First-principles data

r2SCAN gives orthorhombic ThRhC₂ (Amm2, #38) a bulk modulus of 183 GPa.
r2SCAN+rVV10 gives tetragonal CdIn₂GeN₄ (I4̄2m, #121) a bulk modulus of 154 GPa.
r2SCAN+rVV10 gives cubic TaBe₂ (Fd3̄m, #227) a bulk modulus of 176 GPa.
r2SCAN gives cubic Ni₂MnSi (Fm3̄m, #225) a bulk modulus of 195 GPa.
r2SCAN gives orthorhombic LaNiOs (Imma, #74) a bulk modulus of 144 GPa.
r2SCAN+U gives monoclinic BaMnV₂O₈ (C2/m, #12) a bulk modulus of 59 GPa.
PBEsol predicts that ScGe2 (Cmcm) has a bulk modulus of 90 GPa.
r2SCAN gives cubic Sc₂OsIr (Fm3̄m, #225) a bulk modulus of 179 GPa.
r2SCAN predicts that trigonal Li₂ThN₂ (P3̄m1, #164) has a bulk modulus of 120 GPa.
r2SCAN predicts that Zn2As2O7 (C2/c) has a bulk modulus of 72 GPa.
r2SCAN gives AuCu3-type YbSn₃ a bulk modulus of 55 GPa.
r2SCAN gives orthorhombic Sc₂GaSn₃ (Amm2, #38) a bulk modulus of 70 GPa.
r2SCAN gives orthorhombic Ba₅In₄Te₄S₇ (Imm2, #44) a bulk modulus of 34 GPa.
r2SCAN gives CaAl2Si2-type BaCd₂As₂ a bulk modulus of 50 GPa.
r2SCAN predicts that Mg3MnRh4 (Im-3m) has a bulk modulus of 140 GPa.
r2SCAN predicts that bcc V has a bulk modulus of 194 GPa. In experiments on V (Im-3m), the bulk modulus is 156 GPa (polycrystal, 298 K).